First-principles data

| Compound | Case | Theory | Remark | Quadrupole coupling C_Q of ¹⁷O [MHz] |
|---|---|---|---|---|
| InGaZnO4 (amorphous, quench rate = 270 K/ps) | O atom (bonded to 1 In and 2 Ga; 3.17 Å from the defect) at an O vacancy holding one H (charge -1; as H on metal; the missing O was bonded to 2 In and 2 Ga; nearest metals Ga at 1.8 Å, Ga at 2.3 Å, In at 2.5 Å, Zn at 3.4 Å and In at 3.5 Å) | HSE06 on r2SCAN geometries | such values missed their lab check; a learned potential made the glass; the structure isn't a minimum in HSE06; it may ionize in a larger cell; metals trap two of the electrons, and in HSE06 such forms are almost never as stable as charge +1; includes a lasting rearrangement of the glass | 6.27 |